Simulation summary

PBE+D3(BJ) predicts that a two-dimensional crystal of ScBiSe₂Te has a cell parameter a of 4.046 Å, an average nearest-neighbour interatomic distance of 2.827 Å and a distance between the outermost atomic planes of 6.777 Å.